First-principles data

rutile SnO2 (P42/mnm), vacancy of O next to interstitial H, charge +1, atom: Sn with 5 O at 2.03 to 2.06 Å and 1 H at 2.12 Å, 2.1 Å from the defect | PBEsol ΔSCF on r²SCAN geometries (remark: such values missed their lab check, which had only other elements; the H fills the vacancy) | Sn 3d XPS chemical shift relative to the defect-free host: 0.55 eV